{"compound": "tetragonal Ga₅Si₁₁As₄", "space_group": "No. 115", "method": "a learned potential, quasi-harmonic to first order, on a structure that the potential relaxed and DFT didn't", "αL (directional avg., 300 K, ML potential) [10⁻⁶/K]": 4.1, "mean linear thermal expansion coefficient from 300 to 1000 K predicted by a machine-learning potential [10⁻⁶/K]": 5.0, "Grüneisen parameter γ at room temperature (MLIP)": 0.63, "thermal pressure coefficient at room temperature from a machine-learning potential [MPa/K]": 1.06, "lattice thermal expansion coefficient (1/a)(da/dT) at room temperature with an ML potential [10⁻⁶/K]": 3.8, "linear thermal expansion coefficient along the b axis at room temperature from a machine-learned potential [10⁻⁶/K]": 3.8}
{"compound": "rhombohedral Sn₂Br₃Cl₃", "space_group": "No. 146", "method": "r2SCAN+rVV10", "volume [Å³ per atom]": 29}